Q: What does r²SCAN+rVV10 give for Ga2Fr2As2O in C2/m, no. 12?
A: The quadrupole coupling size (O) is 6.88 MHz and the highest NQR line (O) is 2.05 MHz.

Task: estimate the r²SCAN+rVV10 result for UMnNaSe4 in Imma, no. 74.
Answer: quadrupole coupling size (Mn) 17.8 MHz and highest NQR line (Mn) 4.78 MHz

Task: estimate the r²SCAN result for Ir2CoV in P4/mmm, no. 123.
Answer: quadrupole coupling size (Co) 32.4 MHz and highest NQR line (Co) 6.94 MHz

Task: estimate the r²SCAN result for Cu2AsO5 in Cmcm, no. 63.
Answer: quadrupole coupling size (As) 134 MHz and highest NQR line (As) 67.2 MHz

Task: estimate the r²SCAN result for Fe2TaTi in P4/mmm, no. 123.
Answer: quadrupole coupling size (Ta) 276 MHz, highest NQR line (Ta) 59.2 MHz, field gradient Vzz (Fe) -0.52 ×10²¹ V/m² and field gradient's asymmetry (Fe) 0.56

Q: What does r²SCAN give for InNi5V in P4/mmm, no. 123?
A: The quadrupole coupling size (In) is 257 MHz and the highest NQR line (In) is 42.8 MHz.

Task: estimate the r²SCAN+rVV10 result for Cs2MnNbSe4 in Fddd.
Answer: quadrupole coupling size (Mn) 32.8 MHz, highest NQR line (Mn) 9.83 MHz, field gradient Vzz (Nb) -9.66 ×10²¹ V/m², field gradient's asymmetry (Nb) 0.22, quadrupole coupling size (Nb) 74.7 MHz and highest NQR line (Nb) 12.4 MHz

Task: estimate the r²SCAN result for CaGdCuSeS2 in Cmcm.
Answer: quadrupole coupling size (Gd) 213 MHz, highest NQR line (Gd) 108 MHz, field gradient Vzz (Cu) 2.09 ×10²¹ V/m², field gradient's asymmetry (Cu) 0.59, quadrupole coupling size (Cu) 11.1 MHz and highest NQR line (Cu) 5.88 MHz

Q: What does r²SCAN+U give for Cu3BiRb2F12 in C2/m, no. 12?
A: The quadrupole coupling size (Bi) is 52.5 MHz and the highest NQR line (Bi) is 8.56 MHz.

Task: estimate the r²SCAN result for Al2BaGeO6 in C2/c, no. 15.
Answer: quadrupole coupling size (Al) 6.71 MHz, highest NQR line (Al) 1.83 MHz, field gradient Vzz (Ge) -5.96 ×10²¹ V/m², field gradient's asymmetry (Ge) 0.52, quadrupole coupling size (Ge) 28.2 MHz and highest NQR line (Ge) 4.60 MHz

Task: estimate the r²SCAN+rVV10 result for RbLaMgTe3 in Cmcm.
Answer: quadrupole coupling size (La) 28.4 MHz, highest NQR line (La) 6.05 MHz, field gradient Vzz (Mg) -1.00 ×10²¹ V/m², field gradient's asymmetry (Mg) 0.08, quadrupole coupling size (Mg) 4.79 MHz and highest NQR line (Mg) 1.44 MHz

Task: estimate the r²SCAN result for Ca2ScPt3Si4 in P-4m2.
Answer: quadrupole coupling size (Sc) 6.12 MHz and highest NQR line (Sc) 1.31 MHz

Task: estimate the r²SCAN result for Mg3IrGa3Ge2 in P-62m.
Answer: quadrupole coupling size (Ga) 23.2 MHz, highest NQR line (Ga) 12.8 MHz, field gradient Vzz (Ge) -2.46 ×10²¹ V/m², field gradient's asymmetry (Ge) 0.00, quadrupole coupling size (Ge) 11.6 MHz and highest NQR line (Ge) 1.94 MHz

Task: estimate the r²SCAN result for Ga2CuHf in P4/mmm, no. 123.
Answer: quadrupole coupling size (Cu) 13.1 MHz, highest NQR line (Cu) 6.54 MHz, field gradient Vzz (Ga) 9.09 ×10²¹ V/m², field gradient's asymmetry (Ga) 0.42, quadrupole coupling size (Ga) 37.6 MHz and highest NQR line (Ga) 19.3 MHz

Q: What does r²SCAN give for MnZr5Sb2 in I4/mcm, no. 140?
A: The quadrupole coupling size (Sb) is 154 MHz and the highest NQR line (Sb) is 40.8 MHz.

Q: What does r²SCAN give for SrCaYBiO6 in P-4n2?
A: The quadrupole coupling size (Ca) is 5.82 MHz, the highest NQR line (Ca) is 1.20 MHz, the field gradient Vzz (Y) is -1.31 ×10²¹ V/m², the field gradient's asymmetry (Y) is 0.00, the field gradient Vzz (Bi) is 0.37 ×10²¹ V/m² and the field gradient's asymmetry (Bi) is 0.00.

Task: estimate the r²SCAN result for Al2FeZr3Hf3 in P-62m, no. 189.
Answer: quadrupole coupling size (Zr) 8.91 MHz, highest NQR line (Zr) 2.64 MHz, field gradient Vzz (Fe) 7.90 ×10²¹ V/m², field gradient's asymmetry (Fe) 0.00, field gradient Vzz (Al) 3.11 ×10²¹ V/m² and field gradient's asymmetry (Al) 0.01

Task: estimate the r²SCAN result for Hf2MoRu in P4/mmm.
Answer: quadrupole coupling size (Mo) 1.36 MHz, highest NQR line (Mo) 0.408 MHz, field gradient Vzz (Ru) 3.58 ×10²¹ V/m², field gradient's asymmetry (Ru) 0.00, quadrupole coupling size (Ru) 39.8 MHz and highest NQR line (Ru) 11.9 MHz

Q: What does r²SCAN give for Sr2LaCu6 in P6/mmm?
A: The quadrupole coupling size (La) is 41.0 MHz, the highest NQR line (La) is 8.78 MHz, the field gradient Vzz (Cu) is 4.70 ×10²¹ V/m², the field gradient's asymmetry (Cu) is 0.02, the quadrupole coupling size (Cu) is 25.0 MHz and the highest NQR line (Cu) is 12.5 MHz.

Q: What does r²SCAN give for Ca2SrS3 in Immm, no. 71?
A: The quadrupole coupling size (Ca) is 0.579 MHz and the highest NQR line (Ca) is 0.121 MHz.

Task: estimate the r²SCAN result for AlAuCu2 in P4/mmm, no. 123.
Answer: quadrupole coupling size (Al) 0.522 MHz and highest NQR line (Al) 0.157 MHz

Q: What does r²SCAN give for In2NiTb in Cmcm, no. 63?
A: The quadrupole coupling size (In) is 171 MHz and the highest NQR line (In) is 28.5 MHz.

Q: What does r²SCAN+rVV10 give for K2LiTlSb2 in Ibam?
A: The quadrupole coupling size (Li) is 0.059 MHz, the highest NQR line (Li) is 0.031 MHz, the field gradient Vzz (Tl) is 8.37 ×10²¹ V/m², the field gradient's asymmetry (Tl) is 0.02, the field gradient Vzz (Sb) is -28.8 ×10²¹ V/m² and the field gradient's asymmetry (Sb) is 0.21.

Task: estimate the r²SCAN result for CaGeAs in P4/nmm, no. 129.
Answer: quadrupole coupling size (Ge) 68.8 MHz, highest NQR line (Ge) 11.5 MHz, field gradient Vzz (As) 15.8 ×10²¹ V/m², field gradient's asymmetry (As) 0.00, quadrupole coupling size (As) 119 MHz and highest NQR line (As) 59.3 MHz